Simulation summary

Q: What does r²SCAN give for PbNi2Lu2 (space group Cmmm, No. 65)?
A: The net magnetic moment μ is 0.00 μ_B/atom.

Task: estimate the r²SCAN result for Ti4CdN3 (space group P6_3/mmc, No. 194).
Answer: net magnetic moment μ 0.00 μ_B/atom

Task: estimate the r²SCAN result for CaTiO3 (space group P63/mmc).
Answer: net magnetic moment μ 0.00 μ_B/atom

Task: estimate the HSE result for Ga3LaBaO7 (space group Cmm2, No. 35).
Answer: net magnetic moment μ 0.00 μ_B/atom